First-principles data

tetragonal NaZn$_{2}$GaO$_{4}$ (I$\bar{4}$2m, No. 121), +2% (110) biaxial strain by DFT-r2SCAN → lattice constant a 4.829 Å, length of lattice vector c 8.552 Å, mass per unit volume 4.791 g cm⁻³, mean nearest-neighbour distance 1.939 Å, shortest bond length from Zn to its first coordination sphere 1.990 Å, distance from zinc to the furthest atom in its first coordination sphere 2.004 Å
rhombohedral LuTiN$_{2}$ (R$\bar{3}$m, No. 166) by HSE03 → DOS near E$_{F}$ (about ±0.2 eV) 0.272 states/eV per atom, average Fermi velocity 6.746 10⁵ m/s
monoclinic CuAgB$_{2}$S$_{2}$Se$_{2}$ (C2, No. 5) by mBJ → calculated smallest direct gap 2.357 eV
rhombohedral Sc$_{2}$SeS (R3m, No. 160) by DFT-PBEsol → bulk modulus 101 GPa
Ni3PdSi8 (Pm-3m) by MS0 → DOS near E$_{F}$ (about ±0.4 eV) 0.279 states/eV per atom, energy relative to the composition-weighted average of NiSi$_{2}$ and PdSi$_{2}$ in their Fm$\bar{3}$m forms 14.91 meV per atom
monoclinic Y$_{2}$Au$_{2}$SO$_{3}$ (Pm, No. 6) by DFT (LDA) (remark: doubtful: it includes the strain energy of another functional's geometry) → formation energy per atom -2.13 eV per atom
orthorhombic Ba$_{2}$SrS$_{3}$ (Immm, No. 71) by MACE-MPA-0 (machine-learned potential) → formation energy per atom -2.09 eV per atom
Cd2PbSTe2 (P3m1), on the lattice of Cd2HgSTe2 by HISS → calculated smallest direct gap 1.867 eV
HP3-silicon disulfide by PET-OMAD-S (machine-learned potential) → arithmetic mean of the Voigt and Reuss shear moduli 14.92 GPa, aggregate Young's modulus Y (VRH) 37.01 GPa, elastic tensor component C$_{11}$ 49.48 GPa, elastic tensor component C$_{12}$ -5.25 GPa, elastic tensor component C$_{13}$ 26.57 GPa, elastic tensor component C$_{33}$ 46.02 GPa
TiTaZn2 (P4/mmm) by DFT-r2SCAN → mean atomic volume 15.5 Å³ per atom
tetragonal hafnium oxide (P4$_{2}$/nmc, No. 137), [001] axis strained by +4.5%, remaining dimensions unchanged by DFT (LDA) → calculated E$_{g}$ 4.61 eV; vs observed: unstrained HfO2 (phase not stated): band gap 5.8 eV (approximate value)
triclinic CsGaCl$_{3}$ (P$\bar{1}$, No. 2) by DFT-PBEsol → ε$_{∞}$ (isotropic average) 2.740, n$_{avg}$ (long-wavelength limit, mean over directions) 1.655
tetragonal ZrAuGe$_{2}$ (P4/nmm, No. 129) by DFT-r2SCAN → mean atomic volume 18.1 Å³ per atom
rhombohedral vanadium disulfide (R$\bar{3}$m, No. 166), +1.6% (0001) biaxial strain by r²SCAN+D3(BJ) → DOS near E$_{F}$ (about ±0.2 eV) 0.339 states/eV per atom, average Fermi velocity 2.056 10⁵ m/s, spin polarization P close to the Fermi level 37.25 %, maximum atom-resolved spin moment 1.028 μB, strain energy per atom 0.319 meV per atom, mean biaxial stress (tension positive) -0.498 GPa
monoclinic GeSnO$_{4}$ (Cc, No. 9) by WC (remark: doubtful: it includes the strain energy of another functional's geometry) → formation energy per atom -1.46 eV per atom
trigonal Al$_{4}$P$_{2}$AsSb (P3m1, No. 156) by DFT-PBEsol → calculated E$_{g}$ 0.45 eV
Pb2Sn2MgTe5 (R3m) by HLE17 → m$_{e}$* 0.19 mₑ
tetragonal TlAlS$_{2}$ (I$\bar{4}$m2, No. 119) by DFT-HSE06 → calculated smallest direct gap 2.932 eV
BaHfAs2O8 (C2/m) by SevenNet-l3i5+D3(BJ) (machine-learned potential) → mean atomic volume 16.1 Å³ per atom
tetragonal Ba$_{3}$MgN$_{2}$O (P4/mmm, No. 123) by SevenNet-0 (machine-learned potential) → lowest Γ-point phonon frequency excluding acoustic modes (imaginary reported as negative) -53.98 cm-1
rhombohedral AlGeTe$_{2}$ (R$\bar{3}$m, No. 166), same cell size and shape as InGeTe$_{2}$ by WC+SOC → DOS near E$_{F}$ (about ±0.2 eV) 0.424 states/eV per atom, average Fermi velocity 7.009 10⁵ m/s
cubic LiCu$_{3}$TiSe$_{4}$ (P$\bar{4}$3m, No. 215) by DFT-PBEsol → calculated smallest direct gap 1.706 eV
trigonal In$_{3}$BN$_{3}$P (P3m1, No. 156), +2% (11$\bar{2}$0) biaxial strain by N12 → strain energy per atom 9.701 meV per atom, mean biaxial stress (tension positive) 5.471 GPa
Ba4PtP (P2/m), +0.5% biaxial strain in the (010) plane by DFT-r2SCAN → distance from phosphorus to the furthest atom in its first coordination sphere 3.176 Å